Computed values

a short-circuited Mo(110)/Hf0.5Zr0.5O2(001)/Mo(110) capacitor with a polar Pca2_1 film (8 cation planes thick, ordered alloy, bcc Mo strained to fit the film, abrupt single-domain model, polarization counted from cubic fluorite, with Al in place of all the outermost cations and 1/2 O removed for each outermost cation at its top interface, polarized away from the top interface) was studied in HSE06 band edges on the r2SCAN+rVV10 line-up (remark: this method missed its lab check), where its conduction-band offset from the electrode Fermi level (P away from the interface) equals 3.11 eV, its Φ_n (P pointing toward the interface) equals 1.90 eV, its hole barrier Φ_h at the interface with negative bound polarization charge equals 2.65 eV and its p-type Schottky barrier with polarisation pointing towards the interface equals 3.87 eV.